Calculated properties

Compound & Symmetry & Method & Formation energy [eV/atom] \\
\hline
Ca5Ni2N6 & I4/mmm & r²SCAN & -0.75 \\
CeNi3In2 & P6/mmm & GGA-PBE & -0.25 \\
Cr(IO3)3 & P6_3 & r2SCAN+rVV10 & -0.76 \\
Li4CrSbO6 & C2 & r²SCAN & -2.17 \\
MoTcO5 & Pnma & r2SCAN+U & -1.77 \\
romanechite-type Na2Mn5O10 & - & r2SCAN+U & -1.95 \\
Cs2VS3 & Cmcm & r2SCAN+rVV10 & -1.41 \\
CoSeCl & P-3m1 & r2SCAN+rVV10 & -0.65 \\
B2CS & I-42d & r²SCAN & -0.23 \\
Ba2Sr5I12 & P-3m1 & r²SCAN & -1.83 \\
BaVO3 & P6_3/mmc & r2SCAN+U & -2.83 \\
CeTa3PtB4 & Imm2 & GGA-PBE & -0.73 \\